Calculated properties

Hf6PdIn2 (P-62m), neutral In-on-Hf antisite (13-fold site), 27-atom cell by HSE12s → density of states within about 0.4 eV of the Fermi level 0.611 states/eV per atom